compound; symmetry; system; method; remark; result
Cd3Zn5Se4Te4; R3m; As substituting for Se (site 4 of 4), 1 in 12; PET-OMAD-S (machine-learned potential); -; ΔE_sub 1.59 eV
rhombohedral Ga₇Te₁₀; R32, No. 155; substitutional I impurity at the Te site (ITe) (site 1 of 5), 1 of 20 replaced; rev-vdW-DF2; -; "computed largest energy gap near the Fermi level 0.803 eV; computed HOMO-LUMO energy gap ΔEHL 0.000 eV"
O1-NiO₂; P3̄m1, No. 164; substitutional Co impurity at the Ni site (CoNi), 1 of 9 replaced; HSE06+D3(BJ); doubtful: it includes the strain energy of another functional's geometry; ΔE_sub -0.65 eV
rhombohedral VNbTaC₂; R3m, No. 160; substitutional P impurity at the C site (P(C)) (next to 3 Ta and 3 V), 1 of 14 replaced; HSE06; -; ΔE_sub 1.69 eV
tetragonal In₃Ag₂; P4/mbm, No. 127; -; PBEsol; -; volume per atom 21.9 Å^3/atom
cubic PtSbAs; P2₁3, No. 198; (001)-oriented surface, 9.3 Å slab; N12-SX; -; computed band gap 0.00 eV
Hf2PtNiSi2; R3m; (11-20) surface, 8.3 Å film; PBEsol; -; EA 3.96 eV
monoclinic Zn₃MgO₄; Pm, No. 6; substitutional N impurity at the O site (NO) (site 4 of 4), N doping level: 25%; PBEsol; -; "a 5.257 Å; lattice parameter b 3.200 Å; c-axis lattice parameter 5.646 Å; mean distance between the dopant and its 4 nearest neighbours 1.977 Å; relative change in mean atomic volume 0.108 %"